DFT results

ThFe5 [P6/mmm]; DFT (r2SCAN); root-mean-square band velocity at EF: 3.74 10⁵ m/s; majority-minus-minority spin difference in the squared Drude plasma frequency Δ(ω_p²): 1.7 eV²
VMoFe [I4mm]; DFT (r2SCAN); root-mean-square band velocity at EF: 3.08 10⁵ m/s; majority-minus-minority spin difference in the squared Drude plasma frequency Δ(ω_p²): 0.0 eV²
NbNi₂Si₂ [I4/mmm]; DFT (r2SCAN); root-mean-square band velocity at EF: 3.70 10⁵ m/s
Ba₄AlSi₃ [C2/m]; DFT (r2SCAN); root-mean-square band velocity at EF: 2.53 10⁵ m/s